Calculated properties

| crystal | symmetry | system | functional | remark | result |
|---|---|---|---|---|---|
| gallium phosphide | F-43m | As on P's site at the intrinsic stacking fault on (111), q = 0 | HSE06 on r2SCAN geometries (VASP) | not checked against measurements | ΔE_seg (site adjacent to the fault plane, nearest position, negative = segregation favored) -0.009 eV |
| silicon carbide | P6_3mc | As on Si's site at the double Shockley stacking fault (6,2) on (0001), 4H, Zhdanov sequence towards the Si face, q = +1 | r2SCAN | not checked against measurements | dopant segregation energy at the site closest to the fault plane, taken from the side of the polar fault with the lower dopant energy, negative values meaning segregation is favored 0.088 eV; minimum segregation energy over sites near the planar fault, for the side of the polar fault on which the defect has the lower energy, negative if bound to the fault 0.024 eV |